Calculated properties

As2Cu [Pnnm], (1 0 0) surface plane, d_slab = 9.5 Å
functional: PW91
remark: doubtful: it includes the strain energy of another functional's geometry
surface energy per unit area: 0.88 J m-2

BaCdFSb [P4/nmm], (1 0 0) surface plane, d_slab = 9.1 Å
functional: r²SCAN
surface energy per unit area: 0.56 J m-2

Al2GaP3 [P3m1], (11-20) surface plane, d_slab = 5.8 Å
functional: GGA-PBEsol
surface energy per unit area: 1.01 J m-2

BiMn [P6_3/mmc], (10-10) surface plane, d_slab = 7.3 Å
functional: PET-OMat-S (machine-learned potential)
surface energy per unit area: 0.63 J m-2